monolayer arsenene on a Mo (110) electrode
functional: r²SCAN+rVV10
unrelaxed work of separation: 1.96 J/m²
spacing: 2.38 Å
work function of the contact: 4.74 eV
change of vacuum level on adding the sheet: -0.212 eV

AlSb (111)B (F-43m)/BaMg2As2 (0001) (P-3m1) junction, lattice match 2
functional: r²SCAN+rVV10 with HSE06 band edges
valence offset (film less substrate): -0.280 eV
conduction offset (film less substrate): -0.300 eV

P4/nmm NaMgAs(001) on I-42d MgGeAs2(001)
functional: r²SCAN+rVV10 with HSE06 band edges
valence offset (film less substrate): -0.734 eV
conduction offset (film less substrate): -0.491 eV

Fm-3m Al(111) on Pmc21 AlGaN2(100) [wurtzite (11-20)]
functional: r²SCAN+rVV10
shortest distance across: 1.92 Å
interface dipole: -0.137 eV